With r2SCAN meta-GGA, we obtain for Re on Si's site in beta-Si3N4 [P63/m] (net spin 2 μB at charge -5 and 1 μB at charge -6) (remark: an unsure charge correction; this method missed its lab check) a (6−/5−) defect level above the top of the valence band of 4.87 eV and a (6−/5−) defect level below the bottom of the conduction band of 0.12 eV.
Calculations on Be on Al's site next to a vacancy of Al in wurtzite AlN [P63mc] (net spin 1 μB at charge +1 and 0 μB at charge 0, in a metastable form at charge +1) with r2SCAN meta-GGA (remark: the same atoms are lower as another defect; may be a broken-symmetry spin state; the spin is unsure; this method missed its lab check) yield a (0/+) defect level above the top of the valence band of 0.07 eV and a (0/+) defect level below the bottom of the conduction band of 4.84 eV.
With r²SCAN+rVV10 + spin-orbit coupling, we obtain for selenium adatom on a free-standing trigonal-prismatic (2H) WSe2 monolayer (remark: such values missed their lab check) a (−/0) defect level above the top of the valence band of 1.71 eV, a (−/0) defect level below the bottom of the conduction band of -0.29 eV and a vacuum-aligned ε(0/-1) of -3.38 eV.
Calculations on C_Se substitutional impurity in unsupported Janus monolayer MoSSe with 2H structure with r²SCAN+rVV10 + spin-orbit coupling (remark: such values missed their lab check) yield a (−/0) defect level above the top of the valence band of 1.17 eV, a (−/0) defect level below the bottom of the conduction band of 0.43 eV and a vacuum-aligned ε(0/-1) of -4.64 eV.
Calculations on interstitial Cr in h-BN [P63/mmc] with r²SCAN+rVV10 with HSE06 band edges (remark: a lower state may be missing; less sure for a partly filled d or f shell; an unsure finite-size correction; the host's gap may be too narrow) yield a (+/2+) defect level above the top of the valence band of 1.43 eV and a (+/2+) defect level below the bottom of the conduction band of 4.08 eV.
With r²SCAN+rVV10, we obtain for monolayer penta-PdSe2 (free-standing) containing Ni_Pd (remark: such values missed their lab check) a (−/0) defect level above the top of the valence band of 1.93 eV, a (−/0) defect level below the bottom of the conduction band of -0.32 eV and a vacuum-aligned ε(0/-1) of -3.69 eV.
With HSE06 hybrid DFT, we obtain for H on P's site in zinc-blende GaP [F-43m] (remark: a charge may not be stable) a (−/0) defect level above the top of the valence band of 1.58 eV, a (−/0) defect level below the bottom of the conduction band of 0.68 eV, a (2−/−) defect level above the top of the valence band of 1.74 eV and a (2−/−) defect level below the bottom of the conduction band of 0.52 eV.
With HSE06 hybrid DFT, we obtain for the lithium-tin pair (Li_{Zn}–Sn_{Ga}) in InGaZnO4 [P2/m] (ordered cation arrangement, most stable geometry at each charge q) (remark: not checked against measurements) a (0/+) defect level above the top of the valence band of 0.24 eV, a shift per unit pressure of the (+1/0) defect level measured from the valence band edge, E_T − E_V of -21 meV/GPa and a d(E_C − E_T)/dp, +1/0 level of 44 meV/GPa.
Calculations on Ge on Sn's site in free-standing monolayer 1T-SnS2 with r²SCAN+rVV10 + spin-orbit coupling (remark: one charge is never the lowest in HSE06 (negative U); such values missed their lab check) yield a (+/2+) defect level above the top of the valence band of 0.15 eV, a (+/2+) defect level below the bottom of the conduction band of 1.81 eV, a vacuum-aligned ε(+2/+1) of -6.96 eV, a (0/+) defect level above the top of the valence band of -0.40 eV, a (0/+) defect level below the bottom of the conduction band of 2.35 eV and a vacuum-aligned ε(+1/0) of -7.51 eV.
With r²SCAN with HSE06 band edges, we obtain for substitutional hydrogen on the carbon site (H_{C}) in 4H-SiC (site 2a, first coordination shell 4 × Si, average site–Si distance 1.89 Å) (remark: an unsure finite-size correction; the host's gap may be too narrow) a (+/3+) defect level above the top of the valence band of 0.90 eV and a (+/3+) defect level below the bottom of the conduction band of 2.24 eV.
With r²SCAN with HSE06 band edges, we obtain for oxygen in an interstitial position (O_{i}) in InAl7N8 [Cm] (atomically ordered alloy) (remark: a lower state may be missing; the host's gap may be too narrow) a (0/+) defect level above the top of the valence band of 1.36 eV, a (0/+) defect level below the bottom of the conduction band of 3.17 eV, a (2−/0) defect level above the top of the valence band of 2.94 eV and a (2−/0) defect level below the bottom of the conduction band of 1.60 eV.
With HSE06 hybrid DFT, we obtain for Y substituting for Hf in free-standing monolayer 1T-HfS2 (remark: depends on the cell's size; such values missed their lab check) a (0/+) defect level above the top of the valence band of 0.18 eV, a (0/+) defect level below the bottom of the conduction band of 2.00 eV and a vacuum-aligned ε(+1/0) of -6.88 eV.